Computed values

Q: What does r²SCAN give for rhombohedral Al4Co2Mn (R-3m, no. 166)?
A: The ⟨V_Bader⟩(Mn) is 13.2 Å³, the ⟨V_Bader⟩(Co) is 24.5 Å³ and the ⟨V_Bader⟩(Al) is 7.6 Å³.

Q: What does r²SCAN+rVV10 give for monoclinic C16H8Br2O4 (C2/c, no. 15)?
A: The ⟨V_Bader⟩(C) is 10.1 Å³, the ⟨V_Bader⟩(H) is 6.0 Å³, the ⟨V_Bader⟩(O) is 14.8 Å³ and the ⟨V_Bader⟩(Br) is 34.9 Å³.

Task: estimate the r²SCAN result for cubic Co5PtS8 (F-43m, no. 216).
Answer: ⟨V_Bader⟩(Co) 9.8 Å³, ⟨V_Bader⟩(Pt) 21.1 Å³ and ⟨V_Bader⟩(S) 17.8 Å³

Q: What does r²SCAN give for monoclinic AsClO4Th (C2/m, no. 12)?
A: The ⟨V_Bader⟩(Th) is 17.7 Å³, the ⟨V_Bader⟩(As) is 7.8 Å³, the ⟨V_Bader⟩(O) is 15.9 Å³ and the ⟨V_Bader⟩(Cl) is 29.8 Å³.

Q: What does r²SCAN give for monoclinic CuNi3Ti4 (P2, no. 3)?
A: The ⟨V_Bader⟩(Ti) is 10.5 Å³, the ⟨V_Bader⟩(Ni) is 16.9 Å³ and the ⟨V_Bader⟩(Cu) is 16.3 Å³.

Q: What does r²SCAN+U give for CaFeZrNbO7 (Cc)?
A: The ⟨V_Bader⟩(Ca) is 11.7 Å³, the ⟨V_Bader⟩(Fe) is 8.3 Å³, the ⟨V_Bader⟩(Zr) is 10.2 Å³, the ⟨V_Bader⟩(Nb) is 8.8 Å³ and the ⟨V_Bader⟩(O) is 13.4 Å³.

Task: estimate the r²SCAN+rVV10 result for triclinic C20H17GeN (P-1, no. 2).
Answer: ⟨V_Bader⟩(N) 22.8 Å³, ⟨V_Bader⟩(H) 6.6 Å³, ⟨V_Bader⟩(Ge) 12.1 Å³ and ⟨V_Bader⟩(C) 11.6 Å³

Q: What does r²SCAN+rVV10 give for monoclinic C32H22CuF2N6S4 (C2/m, no. 12)?
A: The ⟨V_Bader⟩(Cu) is 13.6 Å³, the ⟨V_Bader⟩(C) is 10.4 Å³, the ⟨V_Bader⟩(N) is 19.0 Å³, the ⟨V_Bader⟩(H) is 6.3 Å³, the ⟨V_Bader⟩(S) is 29.6 Å³ and the ⟨V_Bader⟩(F) is 16.7 Å³.

Task: estimate the r²SCAN+rVV10 result for monoclinic P2SiTe3Y6 (C2/m, no. 12).
Answer: ⟨V_Bader⟩(Y) 16.1 Å³, ⟨V_Bader⟩(Si) 34.4 Å³, ⟨V_Bader⟩(P) 32.1 Å³ and ⟨V_Bader⟩(Te) 39.5 Å³

Task: estimate the r²SCAN result for tetragonal Co2CrW (P4/mmm, no. 123).
Answer: ⟨V_Bader⟩(W) 14.2 Å³, ⟨V_Bader⟩(Cr) 9.8 Å³ and ⟨V_Bader⟩(Co) 11.7 Å³

Task: estimate the r²SCAN+rVV10 result for tetragonal CsNaTe (P4/nmm, no. 129).
Answer: ⟨V_Bader⟩(Cs) 42.8 Å³, ⟨V_Bader⟩(Na) 10.7 Å³ and ⟨V_Bader⟩(Te) 63.6 Å³

Q: What does r²SCAN give for lithium niobate-type zinc metagermanate?
A: The ⟨V_Bader⟩(Zn) is 8.8 Å³, the ⟨V_Bader⟩(Ge) is 6.1 Å³ and the ⟨V_Bader⟩(O) is 10.8 Å³.

Q: What does r²SCAN+rVV10 give for orthorhombic CH4AgClN2S (Pbca, no. 61)?
A: The ⟨V_Bader⟩(Ag) is 21.0 Å³, the ⟨V_Bader⟩(C) is 6.3 Å³, the ⟨V_Bader⟩(N) is 15.3 Å³, the ⟨V_Bader⟩(H) is 2.9 Å³, the ⟨V_Bader⟩(S) is 23.4 Å³ and the ⟨V_Bader⟩(Cl) is 28.7 Å³.

Task: estimate the r²SCAN+rVV10 result for monoclinic tantalum(IV) selenide (TaSe2) (Pm, no. 6).
Answer: ⟨V_Bader⟩(Ta) 13.9 Å³ and ⟨V_Bader⟩(Se) 26.5 Å³

Task: estimate the r²SCAN+rVV10 result for triclinic Br12Cs5Tl2 (P-1, no. 2).
Answer: ⟨V_Bader⟩(Cs) 39.9 Å³, ⟨V_Bader⟩(Tl) 23.3 Å³ and ⟨V_Bader⟩(Br) 42.0 Å³

Q: What does r²SCAN give for cubic Mo3NZn2 (P4132, no. 213)?
A: The ⟨V_Bader⟩(Mo) is 14.5 Å³, the ⟨V_Bader⟩(Zn) is 12.8 Å³ and the ⟨V_Bader⟩(N) is 8.7 Å³.